Within DFT-PBEsol, Al4N3P (P3m1) is found to have an E_form of -1.01 eV atom⁻¹.
Within PET-OMAD-S (machine-learned potential), AlY2Zn (No. 123) is found to have an E_form of -0.41 eV atom⁻¹.
Within DFT-PBEsol, stannite-type Cu2HgSnTe4 is found to have an E_form of -0.12 eV atom⁻¹.
Within MS2, AsIn5NP3 (No. 44) (remark: doubtful: it includes the strain energy of another functional's geometry) is found to have an E_form of -0.08 eV atom⁻¹.